Relaxed structures from a DFT study of these cases:
- N on Si's site with added H near the interface of pseudomorphic Si0.5Ge0.5 on Si(001)
- N on Si's site near the interface of pseudomorphic Si0.5Ge0.5 on Si(001)

They can include metastable forms and reference structures, such as a clean host or a free molecule. Learned potentials proposed many of the starting structures, and made any amorphous part.

A periodic cell (Ge60HNSi179, charge +2), relaxed in r2SCAN:
241
Lattice="12.174 0 0 0 12.174 0 0 0 33.1968" pbc="T T T"
Ge 7.91 0.6 0.7
Si 11.59 1.822 0.684
Si 3.045 3.025 0.739
Si 6.675 4.268 0.678
Ge 10.346 5.474 0.677
Ge 1.835 6.673 0.725
Si 5.467 7.964 0.699
Ge 9.119 9.164 0.712
Ge 0.629 10.315 0.708
Si 4.269 11.575 0.736
Ge 0.023 0.023 2.12
Si 3.651 1.209 2.121
Ge 7.248 2.455 2.117
Ge 10.995 3.63 2.109
Si 2.414 4.819 2.121
Ge 6.076 6.109 2.063
Ge 9.785 7.318 2.139
Si 1.228 8.5 2.132
Si 4.892 9.763 2.106
Si 8.48 10.963 2.134
Si 1.86 0.615 3.523
Si 5.443 1.794 3.526
Ge 9.124 3.045 3.53
Si 0.624 4.26 3.528
Ge 4.229 5.476 3.509
Ge 7.898 6.731 3.535
Si 11.635 7.883 3.526
Ge 3.055 9.15 3.517
Si 6.681 10.364 3.519
Ge 10.316 11.559 3.516
Si 6.077 -0.001 4.908
Ge 1.219 2.428 4.95
Si 0.02 6.066 4.896
Si 3.644 7.305 4.909
Si 7.283 8.564 4.904
Ge 10.99 9.703 4.914
Si 2.461 11.003 4.914
Ge 9.721 1.214 4.997
Ge 4.859 3.619 4.952
Ge 8.492 4.874 4.973
Si 7.846 0.618 6.334
Ge 1.84 6.66 6.319
Ge 5.469 7.904 6.296
Ge 9.118 9.091 6.328
Ge 0.639 10.418 6.343
Si 4.261 11.597 6.285
Si 11.571 1.817 6.38
Si 3.032 3.056 6.371
Si 6.681 4.221 6.363
Ge 10.389 5.478 6.354
Si 7.26 2.414 7.726
Si 10.986 3.627 7.733
Ge 1.195 8.519 7.744
Ge 4.845 9.776 7.704
Ge 8.545 10.988 7.727
Si 0.004 0.041 7.791
Ge 3.651 1.215 7.751
Si 2.457 4.849 7.755
Ge 6.073 6.052 7.761
Si 9.715 7.279 7.763
Si 5.477 1.865 9.15
Ge 9.127 3.012 9.088
Si 7.914 6.692 9.126
Ge 6.693 10.367 9.149
Si 10.376 11.547 9.145
Si 1.814 0.624 9.17
Ge 0.622 4.238 9.165
Si 4.235 5.445 9.162
Ge 11.519 7.896 9.191
Ge 3.026 9.153 9.182
Si 4.827 3.639 10.543
Ge 8.508 4.869 10.52
Si 2.395 10.997 10.541
Ge 6.103 0.06 10.573
Ge 9.738 1.177 10.56
Si 1.261 2.42 10.585
Si 0.025 6.068 10.577
Ge 3.643 7.267 10.59
Ge 7.304 8.496 10.563
Si 10.909 9.751 10.557
Ge 0.576 10.364 11.944
Ge 4.209 11.607 11.948
Si 7.929 0.614 12.007
Ge 11.606 1.794 11.987
Si 3.046 3.059 11.973
Ge 6.662 4.219 11.955
Ge 10.359 5.473 11.957
Si 1.804 6.643 11.987
Si 5.481 7.883 11.965
Si 9.116 9.177 11.956
Ge 4.875 9.728 13.332
Si 3.637 1.256 13.353
Si 7.326 2.418 13.374
Ge 10.942 3.63 13.427
Si 2.432 4.861 13.384
Ge 6.049 6.077 13.406
Ge 9.686 7.335 13.36
Ge 1.187 8.492 13.363
Si 8.55 10.974 13.354
Si 12.164 12.139 13.41
Ge 1.843 0.6 14.771
Ge 5.469 1.838 14.763
Si 9.078 3.03 14.803
Si 0.624 4.271 14.759
Si 4.22 5.476 14.815
Si 7.904 6.651 14.775
Ge 11.501 7.957 14.835
Ge 3.054 9.076 14.791
Ge 6.721 10.375 14.762
Si 10.342 11.547 14.764
Si 6.062 0.005 16.175
Ge 9.695 1.167 16.198
Ge 1.195 2.457 16.185
Si 4.853 3.67 16.169
Si 8.514 4.857 16.158
Ge 0.01 6.07 16.189
Si 3.664 7.289 16.227
Ge 7.315 8.484 16.171
Si 10.895 9.805 16.233
Ge 2.457 10.919 16.238
Si 3.053 3.058 17.549
Si 6.686 4.265 17.517
Si 10.32 5.459 17.547
Si 7.822 0.545 17.611
Si 11.527 1.827 17.575
Si 1.85 6.696 17.579
Si 5.501 7.92 17.603
Si 9.074 9.152 17.632
Si 0.564 10.352 17.58
Si 4.333 11.549 17.619
Si 3.598 1.206 18.89
Si 7.29 2.438 18.886
Si 10.933 3.656 18.922
Si 2.444 4.863 18.927
Si 6.095 6.069 18.909
Si 9.771 7.309 18.902
Si 1.261 8.539 18.908
Si 12.078 12.162 18.922
Si 5.066 9.774 19.045
Si 8.252 10.877 19.075
Si 5.474 1.74 20.203
Si 7.897 6.801 20.232
N 6.623 10.304 20.228
Si 1.771 0.584 20.269
Si 9.088 3.102 20.271
Si 0.602 4.262 20.27
Si 4.289 5.423 20.277
Si 11.598 7.924 20.274
Si 3.118 9.129 20.283
Si 10.214 11.549 20.304
Si 5.931 11.78 21.216
Si 7.199 8.755 21.441
Si 9.799 1.289 21.622
Si 1.237 2.438 21.621
Si 4.901 3.572 21.641
Si 8.504 4.958 21.628
Si 0.005 6.092 21.632
Si 3.652 7.266 21.627
Si 10.948 9.749 21.626
Si 2.399 10.928 21.62
H 7.208 12.126 22.089
Si 5.482 7.972 22.914
Si 9.064 9.197 22.904
Si 4.272 11.48 22.923
Si 11.613 1.855 23.01
Si 3.058 3.037 22.984
Si 6.703 4.285 22.972
Si 10.344 5.505 22.983
Si 1.825 6.691 22.993
Si 0.59 10.344 23
Si 8.207 0.699 23.205
Si 3.712 1.199 24.289
Si 10.964 3.68 24.35
Si 2.446 4.869 24.346
Si 6.104 6.131 24.303
Si 9.686 7.342 24.301
Si 0.018 0.006 24.356
Si 7.282 2.491 24.379
Si 1.213 8.52 24.351
Si 4.871 9.721 24.353
Si 8.57 10.926 24.424
Si 1.874 0.597 25.68
Si 5.476 1.821 25.718
Si 9.161 3.043 25.722
Si 0.62 4.272 25.711
Si 4.274 5.51 25.68
Si 7.909 6.705 25.699
Si 11.535 7.932 25.682
Si 3.037 9.132 25.714
Si 6.688 10.352 25.723
Si 10.4 11.569 25.76
Si 1.246 2.434 27.047
Si 6.095 0.004 27.084
Si 9.752 1.221 27.096
Si 4.878 3.675 27.052
Si 8.52 4.876 27.069
Si 12.159 6.103 27.056
Si 3.651 7.308 27.069
Si 7.303 8.521 27.078
Si 10.973 9.729 27.1
Si 2.449 10.961 27.071
Si 7.918 0.611 28.446
Si 11.597 1.828 28.43
Si 3.055 3.061 28.421
Si 6.698 4.259 28.432
Si 10.351 5.479 28.431
Si 1.817 6.71 28.424
Si 5.474 7.911 28.433
Si 9.128 9.133 28.443
Si 0.63 10.354 28.442
Si 4.265 11.57 28.439
Si 0.021 0.006 29.801
Si 3.658 1.232 29.79
Si 7.303 2.435 29.805
Si 10.973 3.652 29.792
Si 2.436 4.882 29.787
Si 6.082 6.084 29.794
Si 9.732 7.301 29.799
Si 1.228 8.531 29.802
Si 4.873 9.738 29.791
Si 8.524 10.961 29.808
Si 11.565 7.919 31.146
Si 1.846 0.614 31.169
Si 5.47 1.833 31.168
Si 9.14 3.039 31.153
Si 0.625 4.259 31.157
Si 4.258 5.483 31.165
Si 7.901 6.695 31.16
Si 3.056 9.135 31.164
Si 6.689 10.35 31.158
Si 10.362 11.575 31.152
Si 9.769 1.223 32.522
Si 1.239 2.438 32.535
Si 4.846 3.652 32.539
Si 8.492 4.854 32.507
Si 0.009 6.093 32.492
Si 3.672 7.318 32.528
Si 7.282 8.523 32.519
Si 10.959 9.747 32.502
Si 2.477 10.963 32.532
Si 6.059 12.168 32.52

A periodic cell (Ge60HNSi179), relaxed in r2SCAN:
241
Lattice="12.174 0 0 0 12.174 0 0 0 33.1968" pbc="T T T"
Ge 7.915 0.601 0.697
Si 11.595 1.824 0.682
Si 3.05 3.028 0.737
Si 6.682 4.269 0.677
Ge 10.352 5.476 0.673
Ge 1.841 6.676 0.723
Si 5.473 7.968 0.696
Ge 9.124 9.167 0.708
Ge 0.636 10.319 0.705
Si 4.274 11.578 0.733
Ge 0.025 0.025 2.119
Si 3.653 1.211 2.12
Ge 7.251 2.456 2.116
Ge 10.996 3.632 2.107
Si 2.416 4.821 2.12
Ge 6.077 6.111 2.061
Ge 9.787 7.319 2.136
Si 1.23 8.502 2.131
Si 4.894 9.765 2.104
Si 8.481 10.965 2.132
Si 1.861 0.616 3.523
Si 5.443 1.795 3.526
Ge 9.125 3.045 3.53
Si 0.625 4.261 3.528
Ge 4.229 5.478 3.508
Ge 7.899 6.731 3.534
Si 11.635 7.882 3.525
Ge 3.057 9.151 3.518
Si 6.681 10.365 3.518
Ge 10.317 11.558 3.515
Si 6.073 -0.001 4.908
Si 0.018 6.066 4.897
Si 3.641 7.306 4.911
Si 7.279 8.563 4.905
Ge 10.985 9.7 4.914
Si 2.459 11.003 4.915
Ge 9.718 1.212 4.997
Ge 1.217 2.429 4.951
Ge 4.855 3.62 4.952
Ge 8.489 4.874 4.973
Si 7.841 0.617 6.334
Ge 1.836 6.659 6.322
Ge 5.466 7.904 6.3
Ge 9.113 9.089 6.33
Ge 0.635 10.414 6.343
Si 4.257 11.597 6.287
Si 11.567 1.815 6.381
Si 3.028 3.055 6.374
Si 6.676 4.222 6.364
Ge 10.386 5.477 6.356
Si 7.251 2.414 7.725
Si 10.978 3.623 7.735
Ge 1.188 8.518 7.75
Ge 4.838 9.776 7.71
Ge 8.535 10.986 7.729
Si 12.168 0.034 7.79
Ge 3.643 1.214 7.754
Si 2.45 4.848 7.76
Ge 6.067 6.051 7.766
Si 9.706 7.276 7.766
Ge 9.115 3.014 9.089
Si 7.908 6.689 9.135
Si 10.364 11.545 9.145
Si 1.803 0.614 9.169
Si 5.471 1.863 9.154
Ge 0.613 4.233 9.169
Si 4.228 5.443 9.167
Ge 11.509 7.894 9.194
Ge 3.019 9.15 9.189
Ge 6.685 10.365 9.157
Si 4.819 3.636 10.548
Ge 8.498 4.864 10.532
Si 2.383 10.994 10.549
Ge 6.089 0.058 10.582
Ge 9.717 1.176 10.557
Si 1.245 2.407 10.582
Si 0.009 6.064 10.58
Ge 3.633 7.264 10.598
Ge 7.294 8.493 10.571
Si 10.894 9.749 10.559
Ge 0.559 10.361 11.946
Si 7.915 0.61 12.015
Ge 11.579 1.795 11.978
Si 3.034 3.039 11.964
Ge 6.652 4.213 11.971
Ge 10.348 5.474 11.973
Si 1.787 6.638 11.985
Si 5.471 7.881 11.976
Si 9.104 9.177 11.966
Ge 4.198 11.598 11.96
Ge 4.864 9.721 13.349
Si 3.628 1.251 13.364
Si 7.311 2.407 13.392
Ge 10.927 3.623 13.437
Si 2.411 4.838 13.362
Ge 6.037 6.074 13.418
Ge 9.667 7.336 13.376
Ge 1.168 8.487 13.363
Si 8.531 10.971 13.366
Si 12.13 12.146 13.4
Ge 1.805 0.606 14.745
Ge 5.464 1.813 14.793
Si 9.067 3.022 14.819
Si 0.616 4.264 14.762
Si 4.188 5.442 14.789
Si 7.884 6.664 14.8
Ge 11.486 7.96 14.847
Ge 3.03 9.069 14.788
Ge 6.711 10.369 14.786
Si 10.322 11.547 14.774
Ge 9.676 1.16 16.226
Ge 1.204 2.457 16.192
Si 4.846 3.665 16.174
Si 8.496 4.856 16.166
Ge 12.165 6.062 16.191
Si 3.628 7.241 16.183
Ge 7.262 8.478 16.213
Ge 2.419 10.938 16.198
Si 6.034 12.152 16.222
Si 10.858 9.805 16.253
Si 6.672 4.279 17.533
Si 11.537 1.828 17.579
Si 3.071 3.033 17.575
Si 10.304 5.455 17.553
Si 1.83 6.685 17.574
Si 5.384 7.928 17.576
Si 0.555 10.343 17.564
Si 4.265 11.477 17.602
Si 7.81 0.54 17.657
Si 9.04 9.159 17.661
Si 0.013 0.011 18.916
Si 3.673 1.175 18.9
Si 7.296 2.46 18.905
Si 10.94 3.658 18.929
Si 2.449 4.858 18.927
Si 6.067 6.108 18.893
Si 9.744 7.303 18.911
Si 1.208 8.521 18.91
Si 4.999 9.744 19.005
Si 8.388 10.926 19.141
Si 7.871 6.827 20.238
Si 3.079 9.123 20.2
Si 1.849 0.6 20.278
Si 5.527 1.718 20.253
Si 9.107 3.098 20.284
Si 0.612 4.262 20.274
Si 4.289 5.437 20.282
Si 11.566 7.918 20.275
Si 10.367 11.604 20.282
N 7.448 10.614 20.849
H 8.254 10.878 21.443
Si 7.32 8.77 21.535
Si 1.238 2.434 21.628
Si 4.911 3.581 21.629
Si 8.503 4.969 21.623
Si 0.016 6.097 21.633
Si 3.663 7.309 21.597
Si 10.985 9.76 21.64
Si 2.469 10.92 21.601
Si 6.259 12.018 21.558
Si 9.755 1.268 21.651
Si 5.503 8.012 22.898
Si 4.347 11.507 22.903
Si 7.942 0.648 23.027
Si 11.594 1.844 22.999
Si 3.071 3.037 22.981
Si 6.71 4.285 22.98
Si 10.358 5.495 22.985
Si 1.854 6.702 22.981
Si 9.161 9.136 23.009
Si 0.649 10.354 22.988
Si 0.03 0.005 24.346
Si 3.725 1.192 24.284
Si 10.978 3.671 24.35
Si 2.465 4.875 24.337
Si 6.12 6.156 24.283
Si 1.24 8.524 24.348
Si 7.325 2.478 24.364
Si 9.762 7.306 24.362
Si 4.889 9.746 24.355
Si 8.563 10.976 24.371
Si 1.883 0.606 25.671
Si 5.499 1.836 25.698
Si 9.163 3.056 25.719
Si 0.637 4.278 25.704
Si 4.296 5.52 25.67
Si 7.925 6.708 25.702
Si 11.591 7.928 25.716
Si 3.061 9.139 25.709
Si 6.721 10.359 25.71
Si 10.387 11.578 25.727
Si 1.258 2.439 27.042
Si 4.895 3.679 27.041
Si 6.108 0.012 27.067
Si 9.767 1.229 27.081
Si 8.536 4.88 27.071
Si 0.021 6.098 27.074
Si 3.67 7.314 27.064
Si 7.322 8.531 27.071
Si 10.979 9.748 27.084
Si 2.459 10.969 27.063
Si 7.931 0.617 28.433
Si 11.607 1.835 28.422
Si 3.07 3.067 28.413
Si 6.711 4.263 28.428
Si 10.365 5.488 28.432
Si 1.847 6.71 28.434
Si 5.493 7.916 28.427
Si 9.145 9.139 28.438
Si 0.637 10.363 28.432
Si 4.28 11.577 28.427
Si 0.03 0.013 29.795
Si 3.669 1.235 29.782
Si 7.313 2.436 29.799
Si 10.982 3.657 29.788
Si 2.455 4.881 29.791
Si 6.094 6.087 29.791
Si 9.746 7.309 29.797
Si 1.238 8.54 29.794
Si 4.883 9.744 29.783
Si 8.534 10.967 29.799
Si 9.149 3.042 31.148
Si 11.577 7.926 31.145
Si 10.371 11.581 31.147
Si 1.855 0.619 31.164
Si 5.479 1.835 31.163
Si 0.634 4.263 31.153
Si 4.273 5.485 31.167
Si 7.912 6.699 31.156
Si 3.065 9.141 31.157
Si 6.698 10.354 31.151
Si 9.775 1.226 32.518
Si 1.245 2.441 32.532
Si 4.856 3.652 32.538
Si 8.498 4.857 32.503
Si 0.017 6.097 32.488
Si 3.679 7.323 32.523
Si 7.288 8.526 32.514
Si 10.966 9.752 32.499
Si 2.483 10.967 32.527
Si 6.065 12.17 32.515

A periodic cell (Ge60HNSi179, charge +2), relaxed in r2SCAN:
241
Lattice="12.174 0 0 0 12.174 0 0 0 33.1968" pbc="T T T"
Ge 7.906 0.606 0.692
Si 11.587 1.832 0.676
Si 3.041 3.035 0.733
Si 6.665 4.279 0.676
Ge 10.34 5.482 0.67
Ge 1.83 6.683 0.72
Si 5.458 7.975 0.693
Ge 9.112 9.173 0.706
Ge 0.626 10.324 0.699
Si 4.263 11.584 0.728
Ge 0.017 0.036 2.115
Si 3.646 1.219 2.117
Ge 7.241 2.466 2.114
Ge 10.991 3.644 2.107
Si 2.409 4.83 2.117
Ge 6.064 6.121 2.062
Ge 9.777 7.329 2.137
Si 1.221 8.512 2.129
Si 4.884 9.774 2.102
Si 8.471 10.975 2.133
Si 1.86 0.614 3.517
Si 5.443 1.792 3.521
Ge 9.126 3.041 3.521
Si 0.628 4.26 3.526
Ge 4.229 5.476 3.508
Ge 7.898 6.727 3.531
Si 11.633 7.881 3.521
Ge 3.055 9.149 3.514
Si 6.678 10.362 3.515
Ge 10.317 11.559 3.507
Si 6.075 -0.001 4.909
Ge 1.22 2.429 4.949
Si 0.02 6.069 4.898
Si 3.641 7.307 4.911
Si 7.279 8.564 4.907
Ge 10.985 9.705 4.912
Si 2.459 11.003 4.912
Ge 9.722 1.216 4.998
Ge 4.861 3.62 4.952
Ge 8.492 4.874 4.975
Si 7.853 0.606 6.331
Ge 1.847 6.649 6.322
Ge 5.474 7.892 6.297
Ge 9.123 9.079 6.327
Ge 0.644 10.404 6.339
Si 4.265 11.586 6.282
Si 11.579 1.805 6.378
Si 3.039 3.043 6.369
Si 6.69 4.207 6.362
Ge 10.398 5.465 6.353
Si 7.27 2.404 7.731
Si 10.995 3.616 7.738
Ge 1.199 8.511 7.749
Ge 4.847 9.768 7.71
Ge 8.548 10.98 7.733
Si 0.008 0.026 7.79
Ge 3.657 1.204 7.754
Si 2.464 4.838 7.757
Ge 6.081 6.043 7.764
Si 9.719 7.27 7.766
Si 5.492 1.84 9.15
Ge 9.143 2.99 9.091
Si 7.928 6.669 9.131
Si 10.388 11.527 9.146
Si 1.824 0.598 9.166
Ge 0.638 4.216 9.167
Si 4.251 5.419 9.159
Ge 11.532 7.876 9.194
Ge 3.038 9.131 9.187
Ge 6.704 10.344 9.151
Si 4.841 3.615 10.544
Ge 8.524 4.848 10.529
Si 2.404 10.979 10.548
Ge 6.113 0.039 10.582
Ge 9.754 1.159 10.571
Si 1.271 2.394 10.583
Si 0.04 6.05 10.581
Ge 3.66 7.244 10.591
Ge 7.316 8.477 10.572
Si 10.921 9.735 10.564
Si 7.947 0.583 12.011
Ge 11.629 1.765 11.995
Si 3.063 3.018 11.966
Ge 6.681 4.183 11.955
Ge 10.385 5.438 11.962
Si 1.83 6.613 11.982
Si 5.498 7.853 11.971
Si 9.134 9.149 11.961
Ge 0.593 10.339 11.95
Ge 4.226 11.573 11.955
Ge 4.892 9.699 13.345
Si 3.655 1.226 13.361
Si 7.341 2.387 13.382
Ge 10.96 3.6 13.443
Si 2.445 4.818 13.371
Ge 6.064 6.042 13.403
Ge 9.71 7.304 13.358
Ge 1.226 8.466 13.359
Si 8.572 10.948 13.364
Si 0.013 12.118 13.429
Ge 1.875 0.566 14.79
Ge 5.491 1.8 14.771
Si 9.099 2.985 14.814
Si 0.655 4.232 14.768
Si 4.229 5.422 14.796
Si 7.929 6.601 14.762
Ge 11.548 7.913 14.81
Ge 3.078 9.057 14.808
Ge 6.747 10.341 14.769
Si 10.365 11.521 14.776
Ge 7.345 8.433 16.149
Ge 9.696 1.131 16.23
Ge 1.222 2.426 16.207
Si 4.865 3.633 16.172
Si 8.527 4.818 16.163
Ge 0.037 6.04 16.191
Si 3.675 7.229 16.198
Si 10.962 9.758 16.202
Si 6.087 12.148 16.186
Ge 2.507 10.907 16.28
Si 6.705 4.2 17.521
Si 10.351 5.407 17.539
Si 5.515 7.83 17.544
Si 11.549 1.79 17.587
Si 3.086 3.018 17.577
Si 1.873 6.679 17.583
Si 9.163 9.064 17.554
Si 0.598 10.331 17.59
Si 7.832 0.48 17.651
Si 4.395 11.519 17.667
Si 7.274 2.392 18.928
Si 10.947 3.619 18.932
Si 2.457 4.849 18.932
Si 6.115 6.018 18.897
Si 9.816 7.255 18.889
Si 1.314 8.537 18.928
Si 12.089 12.133 18.943
Si 3.654 1.193 18.952
Si 5.145 9.655 18.982
Si 8.343 10.726 18.987
N 6.838 9.912 19.961
Si 7.952 6.679 20.214
Si 1.782 0.597 20.281
Si 5.448 1.876 20.324
Si 9.106 3.035 20.275
Si 0.611 4.256 20.276
Si 4.274 5.502 20.283
Si 11.629 7.915 20.271
Si 3.179 9.18 20.294
Si 10.213 11.512 20.3
H 6.559 10.749 20.579
Si 7.282 8.611 21.368
Si 9.703 1.218 21.648
Si 1.207 2.438 21.64
Si 8.518 4.881 21.631
Si 0.009 6.088 21.636
Si 3.648 7.326 21.636
Si 10.971 9.738 21.628
Si 2.455 10.983 21.645
Si 4.851 3.708 21.665
Si 6.033 0.175 21.769
Si 5.506 8.022 22.884
Si 9.063 9.201 22.883
Si 7.898 0.675 23.041
Si 11.547 1.841 22.989
Si 3.027 3.072 23.005
Si 6.695 4.306 22.999
Si 10.341 5.505 22.983
Si 1.823 6.72 22.997
Si 0.616 10.37 22.987
Si 4.237 11.639 23.036
Si 10.944 3.68 24.349
Si 6.102 6.183 24.296
Si 9.678 7.36 24.285
Si 1.204 8.55 24.349
Si 4.864 9.785 24.33
Si 8.503 10.989 24.337
Si 12.162 0.024 24.352
Si 3.618 1.275 24.396
Si 7.298 2.503 24.389
Si 2.424 4.904 24.359
Si 1.796 0.65 25.733
Si 5.471 1.866 25.725
Si 9.135 3.088 25.734
Si 0.595 4.297 25.713
Si 4.273 5.54 25.674
Si 7.906 6.74 25.7
Si 11.52 7.959 25.672
Si 3.042 9.159 25.696
Si 6.686 10.377 25.704
Si 10.334 11.586 25.705
Si 6.078 0.031 27.07
Si 9.73 1.244 27.074
Si 1.194 2.481 27.086
Si 4.868 3.712 27.059
Si 8.511 4.917 27.076
Si 12.138 6.135 27.051
Si 3.639 7.34 27.061
Si 7.291 8.557 27.07
Si 10.94 9.769 27.07
Si 2.428 10.988 27.062
Si 7.904 0.634 28.433
Si 11.553 1.857 28.443
Si 3.041 3.089 28.421
Si 6.691 4.292 28.436
Si 10.339 5.514 28.438
Si 1.806 6.733 28.414
Si 5.467 7.936 28.425
Si 9.117 9.161 28.436
Si 0.605 10.374 28.421
Si 4.253 11.594 28.426
Si 0.005 0.028 29.791
Si 3.645 1.255 29.782
Si 7.29 2.458 29.797
Si 10.943 3.683 29.801
Si 2.42 4.91 29.784
Si 6.068 6.114 29.795
Si 9.717 7.335 29.799
Si 1.208 8.557 29.788
Si 4.858 9.764 29.782
Si 8.51 10.989 29.8
Si 11.557 7.939 31.143
Si 6.679 10.37 31.149
Si 10.353 11.593 31.145
Si 1.835 0.63 31.158
Si 5.461 1.851 31.16
Si 9.12 3.061 31.157
Si 0.613 4.277 31.151
Si 4.247 5.503 31.161
Si 7.892 6.718 31.159
Si 3.043 9.152 31.151
Si 6.047 0.013 32.513
Si 9.759 1.243 32.517
Si 1.229 2.457 32.528
Si 4.834 3.671 32.532
Si 8.473 4.876 32.508
Si 12.172 6.112 32.488
Si 3.658 7.339 32.52
Si 7.268 8.545 32.515
Si 10.947 9.768 32.499
Si 2.466 10.981 32.523
